Computed values

tetragonal PdS, point defect Al_Pd (site 3 of 3), sublattice concentration 1/16 by r2SCAN → substitution energy -0.9 eV
CaSi₂Zn₂(100) (I4/mmm), thickness t = 8.3 Å by PBEsol → work function 3.8 eV
Ta2SnTe6 (C2/m) by optB86b-vdW (remark: doubtful: it includes the strain energy of another functional's geometry) → formation energy -0.3 eV per atom
Mg3Ir2Cu (Cmmm), (100) surface, 8.6 Å film by HSE06 → computed band gap 0.0 eV
HfMgN₂(101̄0) (R3̄m), thickness t = 5.5 Å by GAM (remark: doubtful: it includes the strain energy of another functional's geometry) → surface energy 2.9 J/m²
S₄Sc₂Sr (Cmcm) by r2SCAN → hole mass (harmonic mean over directions) 0.645 m_e
Ba₃Ge₂MnO₈ (P3̄m1), point defect V_O[0] (2-fold site), 28-atom host supercell, chemical potentials taken from the elemental phases by HSE06 (remark: doubtful: it includes the strain energy of another functional's geometry) → formation energy 3.6 eV
C₂SiTa₂Ti (I4mm), point defect V_Ti[0], 30-atom host supercell, chemical potentials taken from the elemental phases by PBEsol → formation energy 6.5 eV
half-Heusler GePdZr(110), thickness t = 8.6 Å by mTASK → ionization energy 3.3 eV
Sc4Pt2AuAg (R-3m), (11-20) surface, 9.3 Å film by HSE06 → density of states within about 0.2 eV of the Fermi level 0.639 states/eV per atom
GaSeZr(100) (P4/nmm), thickness t = 3.7 Å by HSE06 → work function 4.6 eV
Cu₂LiP₂Y(101̄0) (P3̄m1), thickness t = 6.8 Å by PBEsol → work function 4.6 eV
ordered Rb₀.₈K₀.₂F(100) (I4/mmm), thickness t = 3.9 Å by HSE06 → computed band gap 6.3 eV
LaSSbZn (R3̄m), point defect Sc_La, sublattice concentration 1/8 by PBEsol → computed gap between filled and empty levels 0.000 eV
BaCa₂MgSe₄ (Cmcm), point defect Br_Se (next to 4 Ca), sublattice concentration 1/16 by AM05 (remark: doubtful: it includes the strain energy of another functional's geometry) → substitution energy 0.5 eV
Y₅Zn(101) (P4/mmm), thickness t = 10.2 Å by PBEsol → surface energy 1.2 J/m²
Cr2O3 (Immm), (010) surface, 7.7 Å film by PBEsol+U (remark: not the ground state; doubtful: it includes the strain energy of another functional's geometry) → surface energy 1.3 J/m²
BMg₃N₃(0001) (P6₃/m), thickness t = 4.5 Å by sX-LDA → ionization energy 5.5 eV
Ca2YAu3 (Cmmm), neutral Au-on-Y antisite, 24-atom cell by r2SCAN → density of states within about 0.4 eV of the Fermi level 0.577 states/eV per atom
C₂N₃Ta₅ (P6̄m2), point defect V_N[0] (site 2 of 2), 40-atom host supercell, chemical potentials taken from the elemental phases by PBEsol → formation energy 4.7 eV
Ba₆HgIn₃Zn₂ (Immm) by MACE-MPA-0 (machine-learned potential) → volume 37 Å³ per atom
Hf₂N₄NbZr (Pmm2), point defect Nb_Hf[0] (site 2 of 2), 32-atom host supercell, chemical potentials taken from the elemental phases by r2SCAN+SOC (remark: doubtful: it includes the strain energy of another functional's geometry) → formation energy 1.4 eV
BiSbSc₂ (P6₃/mmc), point defect P_Sb, x_P = 25% by SG4 → density of states within about 0.4 eV of the Fermi level 0.350 states/eV per atom
Mg4IrCu3 (P4/mmm), neutral Mg-on-Cu antisite (site 3 of 3), 32-atom cell, from the pure elements by r2SCAN → formation energy 0.7 eV